a-InGaZnO4 at a low density of 5.53 g/cm³, Ga atom (bonded to 4 O at 1.80 to 1.91 Å) (the lower in coupling of 2 such), defect-free, quenched sample 5
functional: HSE06 on r2SCAN geometries
remark: such values missed their lab check; a learned potential made the glass
gallium-71 quadrupolar coupling C_Q: 19.5 MHz